1. cubic WTa in Pm-3m, No. 221: PET-OMAD-S (machine-learned potential) ΔE relative to P2/m -39.47 meV/atom